h-BN, B_N-Mg_B associate, at the measured lattice, charge +2, spin 1/2, about Cs symmetry, nucleus: B with 3 N at 1.43 to 1.48 Å, 2.52 Å from the atom with the most spin, mean of 2 alike | r²SCAN on HSE06 geometries | e²qQ/h for ¹¹B 3.74 MHz | net spin within the atom's Voronoi cell 0.012 electrons